Simulation summary

tetragonal CrAg₂CaO₅ in I4/mcm was studied in PBEsol, where its crystal density equals 5.23 g/cm³ and its density of states at the Fermi energy equals 0.19 per eV per atom.
Cd3Se2S in Immm was studied in r2SCAN+rVV10, where its crystal density equals 6.71 g/cm³, its E_compound − E_competing phases equals 58 meV atom⁻¹ and its cohesive energy per atom equals 2.77 eV per atom.